Simulation summary

Calculations on K$_2$Li$_2$PtO$_4$ [C2/m, no. 12] (+0.5% uniaxial strain along [001]) with PBEsol yield a computed minimum vertical band gap of 1.392 eV.
With SCAN, we obtain for Ni7Cu [Fm-3m] an electronic DOS in a window of about ±0.2 eV centered on the Fermi energy of 1.063 states/eV per atom, a DOS spin polarization near E$_F$ of -75.07 % and a maximum spin magnetic moment on a single atom of 0.752 Bohr magnetons.
Calculations on Ag$_4$S$_5$O [C2, no. 5] with PBEsol yield an atomic volume of 18 Å³ per atom.
Calculations on Mn$_2$FeGe$_3$ [Cmmm, no. 65] with r2SCAN yield an electronic DOS in a window of about ±0.4 eV centered on the Fermi energy of 0.428 states/eV per atom, a DOS spin polarization near E$_F$ of -4.83 % and a maximum spin magnetic moment on a single atom of 2.512 Bohr magnetons.
Calculations on Na$_2$Bi$_2$O$_2$SSe [P4mm, no. 99] (-0.75% uniaxial strain along [001]) with OFR2 yield a total energy per atom referenced to zero strain of 0.427 meV/atom and a uniaxial stress (+ tensile, − compressive) of -0.556 GPa.
Calculations on Ti$_2$Pt$_2$SiGe [P$\bar{4}$m2, no. 115] with LDA yield an enthalpy of mixing ΔH$_{mix}$ from the F$\bar{4}$3m end members TiPtGe and TiPtSi of -1.368 meV/atom.
With HSE06, we obtain for TaW5 [Cmmm] (at 1.5 GPa) an electronic DOS in a window of about ±0.2 eV centered on the Fermi energy of 0.261 states/eV per atom.
With r2SCAN, we obtain for Sr$_2$AgMg [P4/mmm, no. 123] an E$_{form}$ of -0.1 eV per atom.
With r2SCAN, we obtain for Na$_2$NiPd$_2$ [C2/m, no. 12] (remark: doubtful) a highest zone-center phonon frequency of the computed cell of 281.5 1/cm and an enthalpy of mixing ΔH$_{mix}$ from the Immm end members Na$_2$Pd$_3$ and Na$_2$Ni$_3$ of -16.89 meV/atom.
Calculations on GaAg$_3$ [P$\bar{6}$m2, no. 187] with HSE06 yield an E$_{form}$ of 0.0 eV per atom.
With PET-OMat-S (machine-learned potential), we obtain for Al$_4$N$_3$P [Cm, no. 8] a bulk modulus B of 143 GPa.
With TPSSh, we obtain for Na$_3$NbSe$_4$ [I$\bar{4}$3m, no. 217] a computed VBM–CBM gap of 1.9 eV.
With PET-MAD-S 1.6 (machine-learned potential), we obtain for BaZn$_3$Al$_4$ [P4/mmm, no. 123] a bulk modulus B of 61 GPa.
With PBEsol, we obtain for IrPt$_2$Zn [P4/mmm, no. 123] an atomic volume of 14 Å³ per atom.
Calculations on Ti2TaAu [Ama2] (on the lattice of Ti2VAu) with r2SCAN yield an electron-phonon coupling constant λ of 0.369 and an electron mean free path at room temperature of 4.850 nm.
Calculations on TaWCN [Pm] with MACE-MPA-0 (machine-learned potential) yield an atomic volume of 11 Å³ per atom.
With BLYP, we obtain for LiTiRhPb [F$\bar{4}$3m, no. 216] (remark: doubtful) a hole effective mass (harmonic mean over directions) of 0.980 m₀.
Calculations on Li$_2$Hg$_2$TeSe [C2/m, no. 12] with HSE06 yield a computed VBM–CBM gap of 1.2 eV.
With r2SCAN, we obtain for Sr$_2$ScPO$_6$ [Fm$\bar{3}$m, no. 225] an E$_{form}$ of -3.1 eV per atom.
With PBEsol, we obtain for HgCdZn$_6$Se$_8$ [P$\bar{4}$2m, no. 111] (remark: doubtful) a static dielectric constant κ of 12.
Calculations on In2GeBi2 [C2/m] (on the lattice of In2SnBi2) with PBEsol yield a lowest Γ-point phonon frequency excluding acoustic modes (imaginary reported as negative) of 18.82 1/cm.
Experiment gives MoP (P-6m2) a = 3.23, c = 3.2 Å (WC type) and a density of 7.5 g/cm³. With r2SCAN, we obtain for MoP [P-6m2] an a-axis lattice constant of 3.238 Å, a length of lattice vector c of 3.180 Å, a density of 7.300 g cm⁻³ and a mean nearest-neighbour distance of 2.454 Å.
With evGW0@PBEsol, we obtain for Sc$_2$InGaN$_4$ [Cm, no. 8] a computed minimum vertical band gap of 2.473 eV.
Calculations on TiVInC [P6$_3$mc, no. 186] with r2SCAN yield an atomic volume of 14 Å³ per atom.
With HISS, we obtain for Sr$_2$TiZrO$_6$ [C2/m, no. 12] an atomic volume of 13 Å³ per atom.
Calculations on Cu$_2$HOCl [P4mm, no. 99] with rVV10 yield an E$_{form}$ of -0.5 eV per atom.
Calculations on CdPt$_5$Sb [P4/mmm, no. 123] with HSE06 yield an electronic DOS in a window of about ±0.2 eV centered on the Fermi energy of 0.323 states/eV per atom, a G$_{Hill}$ of 62.57 GPa, a Young's modulus (Voigt–Reuss–Hill average) of 169.4 GPa, a single-crystal elastic constant C11 of 243.5 GPa, a single-crystal elastic constant C12 of 167.3 GPa and a single-crystal elastic constant C13 of 166.8 GPa.
With r2SCAN, we obtain for kesterite-type Cu$_2$ZnGeTe$_4$ (-0.5% biaxial strain in the (001) plane) an atomic volume of 27 Å³ per atom.
Calculations on SnPtS$_2$Se$_2$ [C2/m, no. 12] (-1.6% uniaxial strain along [001]) with PBE0 yield a computed minimum vertical band gap of 2.420 eV.
Calculations on HgZn$_3$Te$_2$S$_2$ [Cm, no. 8] with Stillinger-Weber (force field) yield a bulk modulus B of 75 GPa.
Calculations on PbMg3TeSSe2 [Cm] with HLE17 (remark: doubtful) yield a hole effective mass (harmonic mean over directions) of 1.193 m₀.
Calculations on AlNbO$_4$ [Cmmm, no. 65] with r2SCAN+D3(BJ) yield an E$_{form}$ of -3.0 eV per atom.